Calculated properties

Formula; System; Theory; Remark; E(+/0) - E_VBM [eV]; E_CBM - E(+/0) [eV]; expt.
Si; substitutional Mg atom, spin magnetic moments of 3 and 2 μB in charge states +1 and 0, respectively; DD-r²SCAN; the spin is unsure; 0.19; 0.96; Si (Fd-3m): defect level below the conduction band = 0.11 eV (for Mg, donor)